DFT results

Within ωB97X-D3(BJ), the pre-reaction complex of the gas-phase ligand exchange MoCl₄ + AlH(CH₃)₂ → MoHCl₃ + Al(CH₃)₂Cl (triplet electronic state) is found to have a Nα − Nβ on the first reactant fragment of 1.93.

Within ωB97X-D3(BJ), the reactant complex of the gas-phase ligand exchange NiCl2 + Si2H6 → NiHCl + SiH3SiH2Cl (triplet) is found to have a Nα − Nβ on the first reactant fragment of 1.86.

the transition state of the gas-phase abstraction reaction between IrCl₃ and CH₃ to give IrCl₂ and CH₃Cl (quartet path) was studied in ωB97X-D3(BJ), where its Nα − Nβ on the first reactant fragment equals 2.81.

Within ωB97X-D3(BJ), the entrance-channel complex of the gas-phase HfCl₄ + Si(OSiH₃)₃ → HfCl₃ + SiCl(OSiH₃)₃ reaction (doublet; second reactant: a molecular model of an E′ centre, which is a threefold Si with an unpaired electron; surface modeled: silica) is found to have a Nα − Nβ on the first reactant fragment of 0.19.

Within ωB97X-D3(BJ), the reactant complex of the gas-phase abstraction Cu(acac)2 + OH → Cu(CH3C(O)CHC(CH2)O)(acac) + H2O (triplet; acac: acetylacetonate) is found to have a Nα − Nβ on the first reactant fragment of 1.62.

Within ωB97X-D3(BJ), the product complex of the gas-phase ligand exchange Co(tmeda)Cl2 + AlH3 → CoH(tmeda)Cl + AlH2Cl (quartet; tmeda: tetramethylethylenediamine) is found to have a Nα − Nβ on the first reactant fragment of 2.85.

Within ωB97X-D3(BJ), the transition state of the gas-phase silylation MoH2Cp2 + SiH4 → MoH2(SiH3)Cp + CpH (on the S = 1 surface) is found to have a Nα − Nβ on the first reactant fragment of 1.93.

the transition state of the gas-phase oxygen transfer RhCl(PF3) + N2O → RhOCl(PF3) + N2 (on the S = 1 surface) was studied in ωB97X-D3(BJ), where its Nα − Nβ on the first reactant fragment equals 1.56.

Within ωB97X-D3(BJ), the transition state of the gas-phase reaction HfI4 + Si(OSiH3)3 → HfI3 + SiI(OSiH3)3 (doublet path; second reactant: a molecular model of an E′ centre, which is a threefold Si with an unpaired electron; surface modeled: silica) (remark: another of the model's groups binds in the highest saddle, which may lie too low) is found to have a Nα − Nβ on the first reactant fragment of 0.60.

Within ωB97X-D3(BJ), the transition state of the gas-phase abstraction reaction between ZrCl₄ and SiCl₃ to give ZrCl₃ and SiCl₄ (reaction path with spin multiplicity 2) is found to have a Nα − Nβ on the first reactant fragment of 0.47.

Within ωB97X-V, the transition state for the gas-phase reaction of WCl₅ with Si(NH₂)₄ to give W(NHSi(NH₂)₃)Cl₄ and HCl (doublet path, step 2 of 2; second reactant: a molecular model of an amino group; surface modeled: silicon nitride) (remark: another of the model's groups binds in the highest saddle, which may lie too low) is found to have a Nα − Nβ on the first reactant fragment of 0.96.

Within ωB97X-D3(BJ), the reactant complex of the gas-phase oxygen transfer Ir(MeCp) + N2O → IrO(MeCp) + N2 (triplet electronic state) is found to have a Nα − Nβ on the first reactant fragment of 0.98.

Within ωB97X-D3(BJ), the reactant complex of the gas-phase reaction CoCp(CO) + SiH(OSiH3)3 → CoH(Si(OSiH3)3)Cp(CO) (triplet; second reactant: a molecular model of a hydride; surface modeled: silica) is found to have a Nα − Nβ on the first reactant fragment of 1.91.

the reactant complex of the gas-phase reaction CoCp(CO) + Si(OH)(OSiH3)3 → CoH(OSi(OSiH3)3)Cp(CO) (triplet; second reactant: a molecular model of a lone silanol; surface modeled: silica) was studied in ωB97X-D3(BJ), where its Nα − Nβ on the first reactant fragment equals 1.91.

Within ωB97X-D3(BJ), the reactant complex of the gas-phase abstraction Hf(N(CH3)2)4 + H → Hf(CH3NCH2)(N(CH3)2)3 + H2 (spin-1/2 state) is found to have a Nα − Nβ on the first reactant fragment of 0.76.